## TiWCr (I4mm)
r²SCAN results
sizes of spin moments (with spin-orbit coupling, Cr): 0.29 μB
net spin moment (with spin-orbit coupling): 0.18 μB per formula unit

## LaVO2(IO3)4·H2O (P21)
r²SCAN results
energy above hull: 11 meV/atom
cohesive energy: 3.79 eV/atom
density: 4.81 g/cm³
formation energy with spin-orbit coupling: -1.131 eV/atom

## Rb2PaI4Cl2 (C2/m)
r²SCAN+rVV10 results
magnetisation: 0.033 T

## Ba2AgGa4Si3 (P-4m2)
r²SCAN results
absorption of a small sphere in water (400 to 700 nm): 13 μm²/μm³
absorption of a small sphere in water (700 to 1350 nm): 4.7 μm²/μm³

## YIrPdIn (F-43m)
r²SCAN results
nearest neighbours (Ir–In): 2.90 Å
nearest neighbours (Y–Ir): 2.90 Å
nearest neighbours (Y–Pd): 2.90 Å

## NiScF6 (R-3)
r²SCAN+U shifted to the HSE06 gap results
refractive index at 589 nm (across c): 1.62
refractive index at 589 nm (along c): 1.63

## Zr3GeCN (P-3m1)
r²SCAN results
absorption of a small sphere in water (400 to 700 nm): 18 μm²/μm³
absorption of a small sphere in water (700 to 1350 nm): 4.7 μm²/μm³

## C12H8N4O9 (P-1)
r²SCAN+rVV10 results
calculated band gap: 2.43 eV

## MnPd3Au2 (Cmmm)
r²SCAN results
reflectance (450 nm): 54 %
reflectance (550 nm): 57 %
reflectance (633 nm): 57 %
reflectance (650 nm): 57 %

## Ba2Mg(PO4)2 (P21/c)
r²SCAN results
density: 4.26 g/cm³

## Zr4PdZn (P4/mmm)
r²SCAN results
mean Bader basin volume (Zr): 18.4 Å³
mean Bader basin volume (Pd): 23.6 Å³
mean Bader basin volume (Zn): 21.0 Å³

## VFe4Ga (Cmmm)
r²SCAN results
mean Bader basin volume (V): 10.6 Å³
mean Bader basin volume (Fe): 12.4 Å³
mean Bader basin volume (Ga): 13.7 Å³